Computed values

## Li6Rh4Pd4Pt4Ge3Si3 [C2/m]
r2SCAN+rVV10 results
volume: 13 Å³/atom

## MgSc2Se4 [Cmcm]
DFT-r2SCAN results
volume: 23 Å³/atom

## TbYPt6 [Fm-3m], H_i
r2SCAN+rVV10 results
remark: in a cell of 8 atoms
binding energy of one added H atom: 0.08 eV
volume that one added H atom takes up: 4.2 Å³

## KSc4Zr4Nb2C9F2 [R-3m]
DFT-r2SCAN results
energy of formation: -1.2 eV/atom

## LiMgZrTaN4 [C2]
DFT-r2SCAN results
net moment: 0.0 μB/atom

## Ni3ReTe8 [P-3m1]
DFT-r2SCAN results
shear modulus: 15 GPa
Young's modulus: 40 GPa

## Rb2LaSb4O12F(0001) slab [R-3]
r2SCAN+rVV10 results
surface energy: 0.2 J/m2

## Rb3TaO4 [Pnma]
DFT-HSE06 results
calculated least direct gap: 5.19 eV
calculated band gap with spin-orbit coupling: 5.16 eV

## LaRh2P2 [I4/mmm]
DFT-r2SCAN results
energy of formation: -1.2 eV/atom

## Li2CdSiSe4 [P-421m]
r2SCAN's harmonic phonons results
zero-point shift of the gap at a fixed lattice, with r2SCAN's phonons: -169 meV
shift of the gap at 300 K at a fixed lattice, with r2SCAN's phonons: -361 meV

## w-BN [P63mc]
DFT-HSE06 results
energy of formation: -1.3 eV/atom
measured: formation enthalpy -262 kJ/mol (w-BN (wurtzitic), 298 K, derived from measured w-BN to h-BN transformation enthalpy, differential scanning calorimetry)

## SbB3O6 [P212121]
r2SCAN+rVV10 results
calculated band gap: 5.2 eV